First-principles data

crystal & symmetry & method & result \\
\hline
La5 Mg1 O16 Re3 & P-1, triclinic & r2SCAN meta-GGA & nearest-neighbour bond length d(Re–O) 1.90 angstrom; nearest-neighbour bond length d(Mg–O) 2.06 angstrom; nearest-neighbour bond length d(La–O) 2.40 angstrom \\
C$_8$H$_{10}$N$_4$O$_4$S & P-1, triclinic & r2SCAN+rVV10 & distance between nearest carbon atoms 1.38 angstrom; nearest-neighbour bond length d(C–S) 1.71 angstrom \\
Hf1 Ir1 Zr2 & I-42m, tetragonal & r2SCAN meta-GGA & nearest-neighbour bond length d(Zr–Ir) 2.74 angstrom; nearest-neighbour bond length d(Hf–Ir) 2.76 angstrom \\
Br6 Cd1 Ce1 Tl1 & P-31c, trigonal & r2SCAN+U & nearest-neighbour bond length d(Cd–Br) 2.80 angstrom; nearest-neighbour bond length d(Ce–Br) 2.93 angstrom; nearest-neighbour bond length d(Tl–Br) 3.33 angstrom \\
Pt2 Sr1 Zn2 & I4/mmm, tetragonal & r2SCAN meta-GGA & nearest-neighbour bond length d(Pt–Zn) 2.56 angstrom; nearest-neighbour bond length d(Sr–Pt) 3.27 angstrom \\
N1 O1 Pa1 & Pnma, orthorhombic & r2SCAN meta-GGA & nearest-neighbour bond length d(Pa–N) 2.29 angstrom; nearest-neighbour bond length d(Pa–O) 2.34 angstrom \\
Bi2 Fr1 Mg4 Sb1 & P4/mmm, tetragonal & r2SCAN+rVV10 & nearest-neighbour bond length d(Mg–Bi) 2.88 angstrom; nearest-neighbour bond length d(Mg–Sb) 3.00 angstrom; nearest-neighbour bond length d(Fr–Bi) 4.11 angstrom \\
Au4 Pd1 Zn1 & C2/m, monoclinic & r2SCAN meta-GGA & nearest-neighbour bond length d(Au–Zn) 2.80 angstrom; distance between nearest gold atoms 2.81 angstrom; nearest-neighbour bond length d(Pd–Au) 2.84 angstrom \\
Nb3Mo13 & Pm-3m & r2SCAN meta-GGA & distance between nearest molybdenum atoms 2.73 angstrom; nearest-neighbour bond length d(Nb–Mo) 2.75 angstrom \\
Ca3 In2 & C2/c, monoclinic & r2SCAN meta-GGA & distance between nearest indium atoms 2.89 angstrom; nearest-neighbour bond length d(Ca–In) 3.22 angstrom \\
LiLa4RhO8 & Cmmm & r2SCAN meta-GGA & nearest-neighbour bond length d(Rh–O) 1.97 angstrom; nearest-neighbour bond length d(Li–O) 2.08 angstrom; nearest-neighbour bond length d(La–O) 2.38 angstrom \\
Ga1 Sn3 Zr5 & P6$_3$/mcm, hexagonal & r2SCAN meta-GGA & nearest-neighbour bond length d(Zr–Ga) 2.73 angstrom; distance between nearest zirconium atoms 2.95 angstrom; nearest-neighbour bond length d(Zr–Sn) 2.99 angstrom \\